Gd:Hf0.5Zr0.5O2 in the antipolar Pbca phase, 6.25 cation% Gd, with compensating V_O on 1.56% of O sites, clamped to the polar phase's (001) plane at -1% biaxial strain, in its own lowest orientation, one quasi-random Hf15Zr15Gd2O63 cell
functional: r²SCAN+rVV10
remark: not checked against measurements
shortest edge of the pseudocubic cell: 5.007 Å
middle edge of the pseudocubic cell: 5.121 Å
longest edge of the pseudocubic cell: 5.216 Å

a shorted capacitor of wurtzite Al0.67Sc0.33N (0001) between N-ended TiN(111) electrodes, 8 cation planes thick, ordered alloy with zigzag chains of the rarer cation, rock-salt TiN strained to fit the film, abrupt single-domain model
functional: TASK on r²SCAN+rVV10 geometries
remark: not checked against measurements; the electrode is strained by up to 5.6%
out-of-plane electric field in the film (negative if it opposes the polarization): 0.4 MV/cm

O interstitial solute at the 86° (8 -9 1 5)/(4 -3 -1 -15) asymmetric GB in hcp-Ru, site ranked 105 of 143 from the most stable by a learned potential, 0.97 solute atoms per nm²
functional: LAK + Landauer transport
remark: the same calculation in r2SCAN missed its lab check on pure metals' clean boundaries
specific resistance added to the clean boundary's: 0.050 fΩ m²
specific resistance: 0.872 fΩ m²
mean electron reflection probability (incident from the (8 -9 1 5) grain): 56.0 %
mean electron reflection probability (incident from the (4 -3 -1 -15) grain): 61.8 %
Landauer conductance per area: 0.6757 ×10¹⁵ S/m²

vacancy-compensated Ba-doped Pca2₁ Hf0.5Zr0.5O2, Ba on 6.25% of cation sites and vacancies on 3.12% of O sites, stress-free, one quasi-random Hf15Zr15Ba2O62 cell
functional: LDA
remark: not checked against measurements
lattice constant a: 5.240 Å
lattice constant b: 4.992 Å
lattice constant c: 5.070 Å

the aqueous cleavage of the Ge-H bond of GeH(GeH3)2-H (a cluster model of germanium) by water (helped by ethylenediamine), 3 further explicit waters, etchant at 1 mol/L, associative path
functional: LC-ωPBE-D3(BJ)/SMD//B3LYP-D4
remark: this method missed its lab check; no saddle was found, so a constrained structure stands in for it
Gibbs energy of the second transition state relative to the separated reactants (Ge-H breaks, 25 °C): 151.0 kJ/mol

exchange reaction NbCl5(g) + Al(CH3)3(g) → Nb(CH3)Cl4(g) + Al(CH3)2Cl(g)
functional: r²SCAN-D4//ωB97X-D3(BJ)
remark: not checked against measurements
transition-state enthalpy at 298 K (relative to the separated reactants, singlet path, step 2 of 2): -54.1 kJ/mol

amorphous TiO2 surface with an OH density of 4.1 nm⁻², reaction O-H* + Ru(EtCp)2 → O-Ru(EtCp)* + EtCpH (Ru(EtCp)2 = bis(ethylcyclopentadienyl)ruthenium) at a full inhibitor layer of bis(dimethylamino)dimethylsilane (bound by SiMe2(NMe2)2 + H* → SiC4H12N* + C2H7N; 2.0 per nm²), less one molecule per cell,, 1.46 nm² cell
functional: r²SCAN+rVV10
remark: not checked against measurements; one patch of a glass that a learned potential made
reaction energy (from the separated reactants to the adsorbed products): 0.05 eV
reaction energy (from the separated reactants to the separated products): 1.47 eV

gas-phase ion-pair formation e⁻ + AlH2Me → AlH2⁺ + CH3⁻ + e⁻
functional: r²SCAN-D4//ωB97X-D3(BJ)
remark: not checked against measurements
thermochemical threshold energy at 0 K: 10.64 eV

free pair of neutral nitrogen and chromium atoms, lowest electronic state found, head-on collision, by centre-of-mass energy
functional: scalar-relativistic MP2
remark: not checked against measurements
distance of closest approach (at 1000 eV): 0.3499 Å
distance of closest approach (at 3000 eV): 0.2165 Å

regular Al-O bond near the a-Al2O3/a-InGa3Zn2O8 interface, 0.1 Å into the amorphous InGa3Zn2O8 from interface 1, total charge 0, reaction: among the atoms of Al-O + H2, a step that breaks In-O and H-H and forms In-H, Zn-O and O-H
functional: HSE06
remark: one path at one site in one model; a more direct path may be much lower; not checked against measurements
forward barrier: 0.97 eV
reverse barrier: 0.09 eV

hydroxylated α-Al2O3(0001) surface with 15.3 bridging OH groups per nm², Sn atom (bonded to 4 F, and to 2 O of the surface) of intact adsorbed SnF4, coverage 0.73 per nm²
functional: r²SCAN ΔSCF on r²SCAN+rVV10 geometries
remark: its lab check passed, but had no case like this; its calibration, in a metal, may not carry over; at best metastable, as a reacted form is lower; a bond of the surface opens
core-level Sn 3d5/2 binding energy (from the vacuum level of the adsorbate-free surface, calibrated to one measured line): 491.21 eV

O-deficient, Sc-doped monoclinic ZrO2 (P21/c), 6.25% of cation sites holding Sc and 1.56% of O sites empty for charge neutrality, clamped to the polar phase's (001) plane at 0% biaxial strain, in its own lowest orientation, one quasi-random Zr30Sc2O63 cell
functional: PBEsol
remark: not checked against measurements
mean static permittivity (at fixed strain): 20.2
static permittivity normal to the film (at fixed strain, with its long axis along the film's normal and its twofold axis in the film's plane): 17.1
mean optical permittivity: 5.27
lowest principal static permittivity (at fixed strain): 16.8
middle principal static permittivity (at fixed strain): 21.6
highest principal static permittivity (at fixed strain): 22.2

gaseous MoMeCl3⁻, quartet, anion of: trichloro(methyl)molybdenum
functional: PBE0-D3(BJ)//ωB97X-D3(BJ)
remark: the doublet is spin-contaminated, so the true gap may differ much
electronic energy of the doublet relative to the quartet: 0.56 eV

*MoOI3 → *MoOI2 + *I on t-MoSi2(112) (tetragonal phase, Si-terminated)
functional: harmonic transition-state theory on r²SCAN+rVV10//rev-vdW-DF2
remark: the same calculation in rev-vdW-DF2 missed its lab check on barriers; the saddle has no imaginary mode on a rigid slab; the barrier may be too low, as DFT didn't follow the whole path
log10 of the forward rate constant in s⁻¹ (200 °C): 7.5
log10 of the forward rate constant in s⁻¹ (300 °C): 8.3
log10 of the forward rate constant in s⁻¹ (400 °C): 8.9
log10 of the backward rate constant in s⁻¹ (300 °C, per site at unit coverages): 3.7

amorphous multicomponent oxide with In, Ga and Zn cations in a mole ratio of 2:1:3, O vacancy (charge +1; the missing O was bonded to 2 In and 2 Zn; nearest metals Zn at 2.0 Å, In at 2.1 Å, In at 2.4 Å, Zn at 2.8 Å and In at 3.4 Å)
functional: r2SCAN
remark: not checked against measurements; a learned potential made the glass; it may ionize in a larger cell; this form is never the stable one in HSE06
standard deviation of the whole ESR pattern from In, Ga and H hyperfine splittings: 394.5 mT
standard deviation of the whole ESR pattern from In, Ga and H hyperfine splittings (without the nucleus that adds most): 28.3 mT
participation ratio of the spin (as a share of a cell of about 160 atoms): 0.057

step in which adsorbed CoCl2 and adsorbed H react to give adsorbed CoCl and adsorbed HCl on Co/Si-terminated CoSi(100)
functional: harmonic transition-state theory on optB88-vdW//rev-vdW-DF2
remark: the same calculation in rev-vdW-DF2 missed its lab check on barriers
log10 of the forward rate constant in s⁻¹ (200 °C, per site at unit coverages): -3.6
log10 of the forward rate constant in s⁻¹ (300 °C, per site at unit coverages): -0.5
log10 of the forward rate constant in s⁻¹ (400 °C, per site at unit coverages): 1.7
log10 of the backward rate constant in s⁻¹ (300 °C, per site at unit coverages): 10.4